DFT-r2SCAN gives LuIrGe (P-62m) an E_form of -1.0 eV/atom.

DFT-PBEsol gives LiNi₄In (No. 216) an E_form of -0.1 eV/atom.

DFT-r2SCAN predicts that cesium hexabromoniobate(V) (No. 216) has an E_form of -1.3 eV/atom.

DFT-r2SCAN gives TaIr₂ (No. 194) an E_form of -0.7 eV/atom.